Calculated properties

Within DFT (PBEsol), the band of the umbrella of CH3 bonded to N (3 modes per cell) at the reacting site after the step Ge-H* + Hf(NEtMe)4 → Ge-Hf(NEtMe)3* + HNEtMe on Ge(100)-(2×1), with one H on each dimer atom (1.3 nm² cell) (remark: not checked against measurements; the product may have lower forms) is found to have an infrared intensity (per cell, field normal to the surface) of 4.7 km/mol.
The band of the bend of CH bonded to C and Si (the lower in wavenumber of 2 such; one mode per cell) at the reacting site after the step C2H2(g) → C2H2* (at the two atoms of one dimer (bare Si and bare Si)) on otherwise H-covered 3C-SiC(001)-2×1 (A_cell = 1.5 nm²) was studied in DFT (PBEsol) (remark: not checked against measurements; the product may have lower forms; rough, from few k-points), where its infrared intensity (per cell, summed over both in-plane directions) equals 760 km/mol.
Within DFT (PBEsol), the band of the O-H stretch of OH bonded to Si (one mode per cell) at the reacting site after the step O-H* + O-Hf(NEtMe)3* → (O)2Hf(NEtMe)2* + HNEtMe (earlier: Hf(NEtMe)4 binds at O-H and loses NEtMe as HNEtMe) on amorphous SiO2 with 4.1 OH per nm² (1.5 nm² cell) (remark: not checked against measurements; one small patch, and a learned potential made the glass; the product may have lower forms) is found to have an infrared intensity (per cell, field normal to the surface) of 0.0 km/mol.
The band of the Si-H stretch of SiH bonded to Ge and two Si (one mode per cell) at the reacting site after the step Si2H6(g) → Si2H5* + H* (at two bonded surface atoms (bare Ge and bare Ge)) on Si(110) covered with hydrogen except at the reacting site (A_cell = 1.3 nm²) was studied in r2SCAN+rVV10 (remark: not checked against measurements; this method's intensities are noisy on Si and Ge, and weak ones by twofold or more; the product may have lower forms), where its infrared intensity (per cell, field normal to the surface) equals 4.0 km/mol.
Within DFT (PBEsol), the band of the O-H stretch of OH bonded to three In (one mode per cell) at the reacting site after the step O-H* + MoO2Cl2 → O-MoO2Cl* + HCl on hydroxylated bixbyite In2O3(111), with 3.4 bridging OH per nm² (1.8 nm² cell) (remark: not checked against measurements; noisy force constants; the product may have lower forms; rough, from few k-points) is found to have an infrared intensity (per cell, summed over both in-plane directions) of 13 km/mol.
The band of the Al-N stretch of NH2 bonded to Al (mixed with the motion of the slab's own bonds; one mode per cell) at the reacting site after the step N-H* + MoO2Cl2 → N-MoO2Cl* + HCl on AlN(10-10) passivated with one NH2 group on every outermost Al and one H atom on every outermost N (A_cell = 0.9 nm²) was studied in DFT (PBEsol) (remark: not checked against measurements; the product may have lower forms), where its infrared intensity (per cell, field normal to the surface) equals 16 km/mol.
The band of the antisymmetric N-H stretch of weakly hydrogen-bonded NH2 bonded to Si (2 modes per cell) at the reacting site before the step N-H* + SiMe3Cl → N-SiMe2Cl* + CH4 on (0001)-oriented β-Si3N4 with 6.0 NH2 and 6.0 NH surface species per nm² (A_cell = 1.5 nm²) was studied in HSE06-D3(BJ) (remark: not checked against measurements), where its infrared intensity (per cell, field normal to the surface) equals 10 km/mol.
Within DFT (PBEsol), the band of the antisymmetric C-H stretch of CH3 bonded to Si (6 modes per cell) at the reacting site after the step SiMe3(NMe2) → SiMe3* + NMe2* on adsorbate-free monoclinic HfO2(-111) (A_cell = 1.3 nm²) (remark: not checked against measurements; the product may have lower forms) is found to have an infrared intensity (per cell, field normal to the surface) of 11 km/mol.